N(CH₃)₂* on N/Ti-terminated TiN(100) by rev-vdW-DF2 -> smallest bond length between N of the adsorbate and Ti of the surface 1.97 Å, longest carbon-hydrogen bond length in the adsorbate 1.11 Å, adsorbate C–N bond length 1.44 Å